Computed values

Task: estimate the SevenNet-0 (machine-learned potential) result for Ga2CO (space group P3m1).
Answer: formation energy -0.47 eV per atom

Task: estimate the DFT (PBE) result for Er3CoZn10 (space group Immm).
Answer: formation energy -0.30 eV per atom

Task: estimate the DFT (r2SCAN) result for Ti2HgN2 (space group P4mm).
Answer: formation energy -0.96 eV per atom

Q: What does PET-OMat-S (machine-learned potential) give for CuRh<sub>2</sub> (space group I4/mcm, No. 140)?
A: The formation energy is 0.29 eV per atom.

Q: What does DFT (LDA) give for hexagonal Ge<sub>2</sub>Sb<sub>2</sub>Te<sub>5</sub>?
A: The formation energy is -0.09 eV per atom.
When it is measured, the formation enthalpy is -96.16 kJ/mol (layered tetradymite-like, 298 K, silver-saturated, extrapolated from 455-505 K, EMF of galvanic cells).

Q: What does DFT (LDA) give for SnHf<sub>2</sub>Ba<sub>3</sub>O<sub>9</sub> (space group P4/mmm, No. 123) (remark: doubtful: it includes the strain energy of another functional's geometry)?
A: The formation energy is -3.32 eV per atom.

Task: estimate the r2SCAN+rVV10 result for NbHfSr<sub>2</sub>O<sub>6</sub> (space group P4/mmm, No. 123).
Answer: formation energy -3.39 eV per atom

Task: estimate the DFT (PBEsol) result for antiperovskite GaMn<sub>3</sub>C (FM state).
Answer: formation energy -0.15 eV per atom

Q: What does DFT (r2SCAN) give for ordered Rb<sub>0.5</sub>Na<sub>0.5</sub>HO (space group Pm, No. 6)?
A: The formation energy is -1.36 eV per atom.

Q: What does DFT (PBEsol) give for SnSSe (space group Cc, No. 9) (remark: doubtful: it includes the strain energy of another functional's geometry)?
A: The formation energy is -0.28 eV per atom.

Task: estimate the BLYP result for W2CO (space group P-6m2) (remark: doubtful: it includes the strain energy of another functional's geometry).
Answer: formation energy -0.33 eV per atom

Task: estimate the MACE-MPA-0 (machine-learned potential) result for TiMo7 (space group C2/m).
Answer: formation energy -0.09 eV per atom

Q: What does DFT (r2SCAN) give for BaGe<sub>2</sub>O<sub>5</sub> (space group P-1, No. 2)?
A: The formation energy is -2.22 eV per atom.

Q: What does DFT (LDA) give for MoVNb<sub>2</sub>Ta<sub>2</sub>N<sub>6</sub> (space group P-6, No. 174)?
A: The formation energy is -1.55 eV per atom.

Q: What does PET-OMAD-S+D3(BJ) (machine-learned potential) give for MoSSe (space group P-3m1, No. 164)?
A: The formation energy is -0.89 eV per atom.

Task: estimate the PBE+D3 result for ordered InP<sub>0.2</sub>Sb<sub>0.8</sub> (space group R3m, No. 160) (remark: doubtful: it includes the strain energy of another functional's geometry).
Answer: formation energy -0.11 eV per atom

Task: estimate the LAK result for GaB<sub>2</sub>N<sub>2</sub>As (space group P3m1, No. 156) (remark: doubtful: it includes the strain energy of another functional's geometry).
Answer: formation energy -0.09 eV per atom

Q: What does MACE-MPA-0+D3(BJ) (machine-learned potential) give for HfZrGe2O8 (space group I-4)?
A: The formation energy is -2.82 eV per atom.

Task: estimate the DFT (PBEsol) result for Zr<sub>3</sub>SrBa<sub>2</sub>O<sub>9</sub> (space group P4/mmm, No. 123).
Answer: formation energy -3.38 eV per atom

Task: estimate the DFT (PBE) result for OsNbLi<sub>2</sub>S<sub>6</sub> (space group R-3, No. 148) (remark: doubtful: it includes the strain energy of another functional's geometry).
Answer: formation energy -0.60 eV per atom

Q: What does DFT (PBEsol) give for RuPbP<sub>2</sub> (space group R3m, No. 160)?
A: The formation energy is 0.11 eV per atom.

Q: What does DFT (PBEsol) give for MoVC (space group I-4m2, No. 119)?
A: The formation energy is -0.26 eV per atom.

Task: estimate the DFT (r2SCAN) result for Bi<sub>6</sub>LiSe<sub>8</sub> (space group R-3, No. 148) (remark: doubtful: it includes the strain energy of another functional's geometry).
Answer: formation energy -0.33 eV per atom

Q: What does PBE+D3 give for zinc-blende GaP (remark: doubtful: it includes the strain energy of another functional's geometry)?
A: The formation energy is -0.45 eV per atom.
In experiments on it, the formation enthalpy is -24.4 kcal/mol (sphalerite, 298 K, dissociation pressure).